First-principles data

t-phase HfO$_2$ (P42/nmc) with 6.25% In (cation-site basis) and 1.56% compensating O vacancies (O-site basis), clamped to the polar phase's (111) plane at -2% biaxial strain, in its own lowest orientation, one quasi-random Hf30In2O63 cell; r2SCAN+rVV10 (remark: this method missed its lab check; the tetragonal cell is distorted, and is tetragonal only on average); mean static permittivity (at fixed strain) 21.5; static permittivity normal to the film (at fixed strain, with its fourfold axis at about 55° to the film's normal) 17.6; lowest principal static permittivity (at fixed strain) 16.0; middle principal static permittivity (at fixed strain) 19.6; highest principal static permittivity (at fixed strain) 29.1
amorphous SiO2 with 4.1 OH per nm², bis(ethylcyclopentadienyl)ruthenium adsorbed on a full inhibitor layer of (diethylamino)trimethylsilane (bound by SiMe3(NEt2) + H* → SiC3H9* + C4H11N; 2.8 per nm²), 1.45 nm² cell, gas at 10 Pa; transition-state theory on rev-vdW-DF2//r2SCAN+rVV10 (remark: not checked against measurements; one patch of a glass that a learned potential made; the slab has a lower form; with estimated vibrations); log10 of the equilibrium fractional coverage by the intact molecule, ignoring reactions (250 °C) -10.1
HCOOH* + O* → HCOO* + OH* on W(110); RPBE//rev-vdW-DF2 (remark: not checked against measurements); reaction energy (each species adsorbed separately) 0.29 eV
the gas-phase protolysis TaCl5 + CH3OH → Ta(CH3O)Cl4 + HCl; PW6B95-D3(BJ)//ωB97X-D3(BJ) (remark: the same calculation in ωB97M-V missed its lab check on transition metals' reaction enthalpies); reaction enthalpy at 298 K -33.3 kJ/mol
anatase phase of TiO$_2$, (101) film at -2% biaxial strain, space group C2/m, the ideal anatase cell's axes, single domain at 0 K and fixed strain; DFT (LDA) (remark: the same calculation in r2SCAN+rVV10 missed its lab check); lowest principal static permittivity 24.5; middle principal static permittivity 39.5; highest principal static permittivity 59.9
bare W(110) vs. a-SiO$_2$ (4.1 OH/nm²), initial uptake of WCl5 after the inhibitor aniline (100 Pa; a layer with a one-molecule gap in each cell wherever it stays), precursor at 10 Pa; transition-state theory on optB88-vdW//r2SCAN+rVV10 (no better than guessing on published processes) (remark: r2SCAN+rVV10 missed its lab check on sticking probabilities; first steps on ideal surfaces, not a film's selectivity; one patch of a glass that a learned potential made; the slab has a lower form; this approach missed its lab check on selectivity; uptake on W(110) may be too high); log10 of the uptake rate on W(110) over that on SiO2 (250 °C) 0.1; log10 of the uptake rate on W(110) over that on SiO2 (400 °C) 0.7; log10 of the uptake rate on W(110) over that on SiO2 (550 °C) 1.2
Al (Fm$\bar{3}$m, #225), (111) cleavage with He occupying interstitial sites on the fracture plane, 3.63 He per nm² or 1 per 4 primitive cells of the plane, neutral cell, cut between atomic planes 2.30 Å apart; r2SCAN+rVV10 on r2SCAN geometries (remark: not checked against measurements; the guests by themselves already part the crystal); change in the rigid work of separation per He atom (from the pure crystal's) -2.34 eV; peak traction (in rigid separation, estimated at r2SCAN's peak opening) 3.90 GPa; relative change in the peak traction (from the pure crystal's, estimated at r2SCAN's peak opening) -72.2 %
parallel bilayer of InSe in AbbA AbbA stacking, at -2% biaxial strain, sites lettered from the bottom, anions in capitals; optB86b-vdW (remark: not checked against measurements; sensitive to the choice of valence shells); energy relative to AbbA BccB stacking 83.11 meV per unit cell; interlayer spacing between the facing atomic planes 3.753 Å
diamond cubic Si (Fd-3m), Au on Si's site next to interstitial H, charge 0, spin 1, about Cs symmetry, nucleus: Si with 4 Si at 2.36 to 2.37 Å, 6.01 Å from the atom with the most spin, mean of 2 alike; DD-PBE0 on HSE06 geometries (remark: the ground state is unsure; the isotropic part lacks core polarization); isotropic ²⁹Si hyperfine coupling a -9.92 MHz; axial ²⁹Si hyperfine coupling b (A∥ = a + 2b) -2.21 MHz
TiSi$_2$ (Fddd, #70), C54 structure, axes b < a < c, in uniaxial strain normal to (100), lateral lattice held; DFT-r2SCAN; distance between the Ti-Si neighbours that the load stretches most (at 11.2% tensile strain) 3.157 Å; distance between the Ti-Si neighbours that the load stretches most (at 12% tensile strain) 3.206 Å; distance between the Ti-Si neighbours that the load stretches most (at 15% tensile strain) 3.467 Å
CH$_3$CH(CH$_2$)OH(a) → CH$_3$CH(CH)OH(a) + H(a) on the Rh(111) facet; rev-vdW-DF2 (remark: not checked against measurements); reaction energy (each species adsorbed separately) -0.20 eV
the gas-phase reaction TiFCl3 → TiCl3 + F; a collision-limit estimate on ωB97M-V//PBE0-D3(BJ) (remark: not checked against measurements); log10 of an upper bound on the high-pressure rate constant in s⁻¹ (200 °C) -39.1; log10 of an upper bound on the high-pressure rate constant in s⁻¹ (300 °C) -29.3; log10 of an upper bound on the high-pressure rate constant in s⁻¹ (400 °C) -22.5
one N atom replacing one O atom in amorphous In-Zn oxide (In:Zn atomic ratio 1:3), mean over sites; DD-PBE0 (remark: a learned potential made the glass; not checked against measurements, and a related check on crystals missed; a single hole may be bound too weakly); effective correlation energy U -0.18 eV
amorphous In-Ga-Zn oxide (In:Ga:Zn = 3:1:2), 36 In atoms, defect-free, quenched sample 4; r2SCAN with semicore states (remark: such values missed their lab check, which had only other elements; a learned potential made the glass); mean size of the quadrupole coupling C_Q of ¹¹⁵In (over all) 240 MHz; mean size of the quadrupole coupling C_Q of ¹¹⁵In (over the 16 bonded to 5 O) 266 MHz; mean size of the quadrupole coupling C_Q of ¹¹⁵In (over the 19 bonded to 6 O) 210 MHz
gaseous N,N'-diisopropylformamidine (HiPr-fmd), C atom (bonded to 3 H and C; the higher in binding energy of 2 such; one of 2 alike), isolated molecule; r2SCAN ΔSCF on r2SCAN+rVV10 geometries; core-level C 1s binding energy (from the vacuum level, calibrated to one measured line) 290.22 eV; core-level C 1s binding-energy shift (relative to C bonded to 4 H in gaseous CH4) -0.62 eV; initial-state part of the C 1s shift (relative to C bonded to 4 H in gaseous CH4) 0.13 eV; final-state (screening) part of the C 1s shift (relative to C bonded to 4 H in gaseous CH4) -0.75 eV
reaction BC* → B* + C* on Al-terminated θ-CuAl2(001); r2SCAN+rVV10//rev-vdW-DF2 (remark: the same calculation in rev-vdW-DF2 missed its lab check; the saddle has no imaginary mode on a rigid slab; the barrier may be too low, as DFT didn't follow the whole path); activation barrier from the adsorbed reactant 1.88 eV
Σ3 ATGB with boundary planes (110) and (114) and tilt axis [1$\bar{1}$0] in cubic rock-salt HfN; DFT-PBEsol (remark: not checked against measurements; a lower structure may exist); grain boundary energy 1.196 J/m²
aqueous conversion of [Ru(C6H15NO3)(H2O)3]³⁺ (octahedral, doublet, ligand bound by 2 alcohol OH and 1 amine N, protonated at alcohol O and coordinated alcohol O ×2) to [Ru(C6H15NO3)(H2O)4]³⁺ (octahedral, doublet, ligand bound by 1 alcohol OH and 1 amine N, protonated at alcohol O ×2 and coordinated alcohol O), balanced by liquid water; ligand, in any protonation state: triethanolamine; PBE0-D3(BJ)/SMD//B3LYP-D4 with no outer waters (remark: not checked against measurements); standard Gibbs energy change at 25 °C 22.7 kJ/mol
Al$_2$O$_3$ on GaAs(001) (As-term.), mean line of the regular As atoms inside the GaAs in a stack; PBEsol on HSE06 geometries (remark: one small model of the interface); standard deviation over atoms of the initial-state As 3d shift 0.05 eV
MeCpH adsorbed on Si-terminated PtSi(011) (axes b < a < c), MeCpH: 1-methylcyclopentadiene; optB88-vdW//rev-vdW-DF2 (remark: the same calculation in rev-vdW-DF2 missed its lab check on binding energies); harmonic free energy of adsorption at 10 Pa (200 °C) -0.70 eV; harmonic free energy of adsorption at 10 Pa (300 °C) -0.41 eV; harmonic free energy of adsorption at 10 Pa (400 °C) -0.11 eV
titanium replacing aluminum at a Σ5 (310)[001] symmetrical tilt boundary in CsCl-structured NiAl, 1.29 solute atoms per nm²; PBEsol + Landauer transport (remark: the same calculation in r2SCAN missed its lab check on pure metals' clean boundaries; may not be converged); specific resistance added to the clean boundary's 0.167 fΩ m²; specific resistance 0.723 fΩ m²; mean electron reflection probability 42.1 %; Landauer conductance per area 0.5826 ×10¹⁵ S/m²
gas-phase reaction SbEt → Sb + Et; a collision-limit estimate on PBE0-D3(BJ) (remark: not checked against measurements); log10 of an upper bound on the high-pressure rate constant in s⁻¹ (200 °C) -4.4; log10 of an upper bound on the high-pressure rate constant in s⁻¹ (300 °C) -0.8; log10 of an upper bound on the high-pressure rate constant in s⁻¹ (400 °C) 1.8
a-InGaZnO (In:Ga:Zn = 10:1:1), O atom (bonded to 2 In and 2 Ga at 1.93 to 2.22 Å), defect-free, quenched sample 3; DFT-r2SCAN (remark: such values missed their lab check; a learned potential made the glass; the sign means little, as η is near 1); quadrupole coupling C_Q of ¹⁷O 1.43 MHz; field-gradient asymmetry η 0.99
(Sr, Sn)-codoped w-AlN with Sr on 4.17% and Sn on 4.17% of cation sites, stress-free, one quasi-random Al44Sr2Sn2N48 cell; r2SCAN+rVV10; static permittivity perpendicular to c (at fixed strain) 8.30; static permittivity along c (at fixed strain) 10.52
O vacancy decorated with 2 H atoms near the amorphous Al$_2$O$_3$/amorphous InGa$_3$Zn$_2$O$_8$ interface, 0.8 Å into the amorphous InGa3Zn2O8 from interface 2; DFT-HSE06 (remark: one site in one model; a lower structure may be missing; the passivant doesn't stay bonded at the defect; not checked against measurements); binding energy (positive if bound) relative to 2 separate atoms of interstitial H 5.5 Å into the amorphous InGa3Zn2O8 (Fermi level at the VBM of amorphous InGa3Zn2O8) -0.38 eV; binding energy (positive if bound) relative to 2 separate atoms of interstitial H 5.5 Å into the amorphous InGa3Zn2O8 (Fermi level at mid-gap of amorphous InGa3Zn2O8) -0.38 eV; binding energy (positive if bound) relative to 2 separate atoms of interstitial H 5.5 Å into the amorphous InGa3Zn2O8 (Fermi level at the CBM of amorphous InGa3Zn2O8) -0.38 eV
hydrogenated amorphous silicon carbide (a-SiC:H, 42 at.% H, Si$_{40}$C$_{44}$H$_{60}$ cell), reaction Si-C + NH3 → Si-NH2 + H-C of one molecule with one Si-C bond, at one 1.91 Å bond picked as typical, with the attacked Si bonded to 4 C, and the leaving C to 1 H and 3 Si at angles of 107°, 111° and 115° to the bond; r2SCAN+rVV10 (remark: the glass is a bond-switching model; other bonds change too); zero-point correction to the reaction energy (from the free gas and the empty glass) 0.19 eV
columnar-ordered Sc-substituted wurtzite GaN (Sc on 25% of cation sites, filled columns parallel to the c axis), stress-free, Ga36Sc12N48 cell; r2SCAN+rVV10; mean Bader charge of Ga 1.65 e; mean Bader charge of Sc 1.90 e; mean Bader charge of N -1.71 e
Fe lattice-matched in-plane to an Rh(110) substrate; r2SCAN+rVV10; biaxial misfit strain (positive if stretched) (against fcc (110) at the same volume per atom) 5.3 %
Li adatom on free-standing monovacancy graphene (one C atom missing); rev-vdW-DF2 on r2SCAN+rVV10 geometries (remark: not checked against measurements); barrier to pass through the sheet from where it lands 2.69 eV
polar Pca2₁ phase of HfO$_2$ with 6.25 cat.% Gd and compensating vacancies on 1.56% of O sites, (001) film at -2% biaxial strain, one quasi-random Hf30Gd2O63 cell, single domain, axis 1 the long one and 3 along the polarization as counted from fluorite; DFT-r2SCAN (remark: not checked against measurements); elastic constant C44 94 GPa; elastic constant C55 92 GPa; elastic constant C66 137 GPa
gas-phase reaction SiH3(NsBu2) → SiH2 + HNsBu2; transition-state theory on r2SCAN-D4//PBE0-D3(BJ) (remark: not checked against measurements; the saddle lies below the separated products); log10 of the high-pressure rate constant in s⁻¹ (200 °C) -15.2; log10 of the high-pressure rate constant in s⁻¹ (300 °C) -10.3; log10 of the high-pressure rate constant in s⁻¹ (400 °C) -6.8
the gas-phase reaction HfCpCl3 + B(OH)(OSiH3)2 → Hf(OB(OSiH3)2)Cl3 + CpH, second reactant: a molecular model of boron's hydroxyl; surface modeled: silica; ωB97M-V//ωB97X-D3(BJ) (remark: not checked against measurements; another of the model's groups binds in the highest saddle, which may lie too low; part of the path wasn't followed, so the barrier may be higher); activation enthalpy at 298 K (from separated reactants, singlet path) 71.9 kJ/mol